{"formula": "ordered Hf0.5Zr0.5O2", "sg": "Pmmn, no. 59", "case": "biaxial ε∥ = -1.6%, (001) plane", "xc": "LDA", "energy relative to the unstrained cell [meV/atom]": 11.47, "mean in-plane stress, positive in tension [GPa]": -10.60}
{"formula": "GeSiO4", "sg": "P21", "case": "-1.5% biaxial strain in the (001) plane, other dimensions held", "xc": "PET-OMat-S (machine-learned potential)", "lowest optical phonon at the zone centre (negative if imaginary) [cm⁻¹]": 77.34}
{"formula": "As3InS3Se3", "sg": "R3m, no. 160", "xc": "PET-OMAD-S+D3(BJ) (machine-learned potential)", "bulk modulus [GPa]": 51}
{"formula": "tungsten(IV) oxide", "sg": "P42/mnm, no. 136", "case": "constrained to the GeO2 lattice", "xc": "GGA-PBE", "mean distance to the nearest neighbour [Å]": 1.865, "mean distance from the W site to its 6 nearest neighbours [Å]": 1.924}